1. Hf-Ta-Ru compound Hf2TaRu (P4/mmm), Zr incorporated on the Hf sublattice, 1 in 16: PBEsol DOS near E_F (about ±0.4 eV) 0.880 states/eV per atom
2. Mg3N2 (Ia-3), Br substituting for N (site 2 of 2), 1 in 16: r2SCAN (remark: doubtful) energy of substitution 4.40 eV
3. AgCu5 (Cmmm), (010) surface, 10.9 Å film: SevenNet-l3i5 (machine-learned potential) surface formation energy 1.60 J/m²
4. Sr2MgS3 (P-3m1), (10-10) surface, 7.0 Å film: LDA E_vac − E_VBM 4.70 eV
5. Al7As2Sb5 (R3m): HSE06 calculated maximum gap around the Fermi energy 1.061 eV, calculated gap between the highest occupied and lowest unoccupied levels 1.061 eV
6. Zn-Ga compound Zn3Ga5 (R-3m), Cd incorporated on the Zn sublattice, 1 in 12: PBEsol energy of substitution 0.15 eV
7. SrSnTeO6 (P312), (11-20) surface, 5.3 Å film: PBEsol E_vac − E_VBM 6.26 eV
8. Ta4CrMo5C4N6 (Cm), middle pair: r2SCAN (remark: doubtful: the cells may differ in a second way, such as a distortion that only some of them made, so their differences needn't come from the stated change) pair association energy (negative favors association) -0.753 eV
9. CaSnTeO6 (P312), (11-20) surface, 10.6 Å film: r2SCAN+D3(BJ)-ATM (remark: doubtful: it includes the strain energy of another functional's geometry) surface formation energy 1.60 J/m²
10. Ge6SSe4Te (P3m1), neutral S-on-Se antisite (site 2 of 4), 36-atom cell, from the pure elements: PBEsol E_form -0.04 eV
11. Mg3Cd2Zn3O8 (Cm): PBEsol calculated maximum gap around the Fermi energy 0.636 eV, calculated gap between the highest occupied and lowest unoccupied levels 0.636 eV
12. nickel platinum sulfide NiPtS2 (I4122): TASK DOS near E_F (about ±0.4 eV) 0.359 states/eV per atom
13. NiAs-type IrSb, Ru incorporated on the Ir sublattice, 1 in 24: HSE06 energy of substitution 0.18 eV
14. Cd2HgSeTe2 (P3m1), neutral vacant Hg site (site 1 of 2), 36-atom cell: HSE06 (remark: doubtful) net μ_spin per cell 0.000 Bohr magnetons
15. Au-Cu compound Au2Cu (I4/mmm): MACE-MPA-0 (machine-learned potential) V/N 16.1 Å³/atom
16. sodium calcium ruthenium oxide NaCa3RuO6 (R-3c), Ir incorporated on the Ru sublattice, 1 in 4: vdW-DF2 (remark: not the ground state; doubtful: it includes the strain energy of another functional's geometry) energy of substitution 1.56 eV